DFT results

[HISS] O_i close to the Ge(001)–Al2O3 boundary, 0.1 Å into the amorphous Al2O3 from interface 2, the lower (001) face of Ge against Al2O3, bonded to 1 Al + 2 Ge at charge 0, bonded to 2 Ge at charge -2 (remark: one site in one model; shallow levels aren't counted; the defect moves or rebonds away from this site): stable charge across the gap of Ge = 0.00 e